{"compound": "Zn_In-substituted γ-InSe (R3m) at an Zn fraction of 6.25% on the In site, 1.1×10²¹ cm⁻³", "system": "bulk layered crystal, periodic array of neutral dopants, site beside 3 Se and 1 In (in its layer's lower half, along z), at the undoped r2SCAN+rVV10 lattice, site symmetry 3m, no spin-orbit coupling", "method": "LAK on r2SCAN+rVV10 geometries", "remark": "the same calculation in HSE06 missed its lab check; another form is close in energy, and other methods may prefer it", "calculated change in the band gap (undoped host with as many holes in jellium) [eV]": 0.022, "rise of the absorption edge (undoped host with as many holes in jellium) [eV]": 0.899, "optical effective mass (undoped host with as many holes in jellium) [m_e]": 0.680, "unscreened plasma energy (undoped host with as many holes in jellium) [eV]": 1.47}
{"compound": "As-doped CdTe (F-43m, 9.0×10²⁰ cm⁻³, 6.25% of Te sites substituted)", "system": "periodic array of neutral dopants, at the undoped r2SCAN+rVV10 lattice, no spin-orbit coupling", "method": "r2SCAN", "remark": "the same calculation in HSE06 missed its lab check", "calculated change in the band gap (undoped host with as many holes in jellium) [eV]": 0.028, "rise of the absorption edge (undoped host with as many holes in jellium) [eV]": 0.413, "optical effective mass (undoped host with as many holes in jellium) [m_e]": 0.644, "unscreened plasma energy (undoped host with as many holes in jellium) [eV]": 1.39}
{"compound": "Sb-substituted 2H-WS2 (P63/mmc, 2.08% of S replaced, N_Sb = 7.7×10²⁰ cm⁻³)", "system": "bulk layered crystal, periodic array of neutral dopants, at the undoped r2SCAN+rVV10 lattice, no spin-orbit coupling", "method": "r2SCAN on r2SCAN+rVV10 geometries", "remark": "the same calculation in HSE06 missed its lab check", "calculated change in the band gap (undoped host with as many holes in jellium) [eV]": 0.009, "optical effective mass (undoped host with as many holes in jellium) [m_e]": 0.794, "unscreened plasma energy (undoped host with as many holes in jellium) [eV]": 1.15}
{"compound": "C-doped InSb (F-43m, 2.3×10²⁰ cm⁻³, 1.56% of Sb sites substituted)", "system": "periodic array of neutral dopants, at the undoped r2SCAN+rVV10 lattice, no spin-orbit coupling", "method": "LAK on r2SCAN geometries", "remark": "the same calculation in HSE06 missed its lab check", "calculated change in the band gap (undoped host with as many holes in jellium) [eV]": -0.001, "rise of the absorption edge (undoped host with as many holes in jellium) [eV]": 0.268, "optical effective mass (undoped host with as many holes in jellium) [m_e]": 0.371, "unscreened plasma energy (undoped host with as many holes in jellium) [eV]": 0.915}
{"compound": "α-Ga2O3 (R-3c) with Ge on 6.25% of the Ga sites (2.6×10²¹ cm⁻³)", "system": "periodic array of neutral dopants, at the undoped r2SCAN lattice, no spin-orbit coupling", "method": "LAK on r2SCAN geometries", "remark": "the same calculation in HSE06 missed its lab check", "calculated change in the band gap (undoped host with as many electrons in jellium) [eV]": -0.030, "optical effective mass (undoped host with as many electrons in jellium) [m_e]": 0.532, "unscreened plasma energy (undoped host with as many electrons in jellium) [eV]": 2.59}
{"compound": "N-doped ZnSe (F-43m, 6.9×10²⁰ cm⁻³, 3.12% of Se sites substituted)", "system": "periodic array of neutral dopants, at the undoped r2SCAN lattice, no spin-orbit coupling", "method": "TASK on r2SCAN geometries", "remark": "the same calculation in HSE06 missed its lab check", "calculated change in the band gap (undoped host with as many holes in jellium) [eV]": 0.019, "rise of the absorption edge (undoped host with as many holes in jellium) [eV]": 0.291, "optical effective mass (undoped host with as many holes in jellium) [m_e]": 0.697, "unscreened plasma energy (undoped host with as many holes in jellium) [eV]": 1.17}
{"compound": "orthorhombic Pmc2₁ MgZnO2 with Ce at 2.6×10²¹ cm⁻³ on 12.5% of Mg sites", "system": "ordered alloy, periodic array of neutral dopants, at the undoped r2SCAN lattice, no spin-orbit coupling", "method": "r2SCAN", "remark": "the same calculation in HSE06 missed its lab check", "calculated change in the band gap (undoped host with as many electrons in jellium) [eV]": -0.062, "rise of the absorption edge (undoped host with as many electrons in jellium) [eV]": 1.539, "optical effective mass (undoped host with as many electrons in jellium) [m_e]": 0.599, "unscreened plasma energy (undoped host with as many electrons in jellium) [eV]": 2.47}
{"compound": "ZnO (space group P6_3mc) doped with 5.9×10²⁰ cm⁻³ of H replacing 1.39% of the O atoms", "system": "periodic array of neutral dopants, at the undoped r2SCAN lattice, no spin-orbit coupling", "method": "LAK on r2SCAN geometries", "remark": "the same calculation in HSE06 missed its lab check", "calculated change in the band gap (undoped host with as many electrons in jellium) [eV]": -0.004, "rise of the absorption edge (undoped host with as many electrons in jellium) [eV]": 0.920, "optical effective mass (undoped host with as many electrons in jellium) [m_e]": 0.398, "unscreened plasma energy (undoped host with as many electrons in jellium) [eV]": 1.43}
{"compound": "Ge-doped AlSb (F-43m, 6.25% of Sb sites substituted, 1.1×10²¹ cm⁻³)", "system": "periodic array of neutral dopants, at the undoped r2SCAN+rVV10 lattice, no spin-orbit coupling", "method": "r2SCAN", "remark": "the same calculation in HSE06 missed its lab check", "calculated change in the band gap (undoped host with as many holes in jellium) [eV]": 0.034, "optical effective mass (undoped host with as many holes in jellium) [m_e]": 0.446, "unscreened plasma energy (undoped host with as many holes in jellium) [eV]": 1.82}
{"compound": "AlAs (F-43m) with Be on 6.25% of the Al sites (1.4×10²¹ cm⁻³)", "system": "periodic array of neutral dopants, at the undoped r2SCAN lattice, no spin-orbit coupling", "method": "LAK on r2SCAN geometries", "remark": "the same calculation in HSE06 missed its lab check", "calculated change in the band gap (undoped host with as many holes in jellium) [eV]": 0.042, "optical effective mass (undoped host with as many holes in jellium) [m_e]": 0.598, "unscreened plasma energy (undoped host with as many holes in jellium) [eV]": 1.77}
{"compound": "R3m phase of InGaZnO4 with tungsten impurities occupying 6.25% of the gallium lattice sites (7.7×10²⁰ per cm³)", "system": "crystal with Ga and Zn in separate layers, periodic array of neutral dopants, at the undoped r2SCAN lattice, site symmetry 3m, no spin-orbit coupling", "method": "LAK on r2SCAN geometries", "remark": "the same calculation in HSE06 missed its lab check; another form is close in energy, and other methods may prefer it", "calculated change in the band gap (undoped host with as many electrons in jellium) [eV]": 0.010, "rise of the absorption edge (undoped host with as many electrons in jellium) [eV]": 0.990, "optical effective mass (undoped host with as many electrons in jellium) [m_e]": 0.393, "unscreened plasma energy (undoped host with as many electrons in jellium) [eV]": 1.64}
{"compound": "V-doped SiGe (F-43m, 6.25% of Si sites substituted, 1.5×10²¹ cm⁻³)", "system": "ordered alloy, periodic array of neutral dopants, at the undoped r2SCAN lattice, no spin-orbit coupling", "method": "LAK on r2SCAN geometries", "remark": "the same calculation in HSE06 missed its lab check", "calculated change in the band gap (undoped host with as many holes in jellium) [eV]": 0.030, "optical effective mass (undoped host with as many holes in jellium) [m_e]": 0.365, "unscreened plasma energy (undoped host with as many holes in jellium) [eV]": 2.35}